First-principles data

VIr₃ (311) surface (Pm3̄m), 5.7 Å thick layer by hybrid DFT (HSE06) => work function 4.73 eV
CaZn2Si2 (I4/mmm), (100) surface, 4.2 Å film by DFT (r2SCAN) => work function 3.56 eV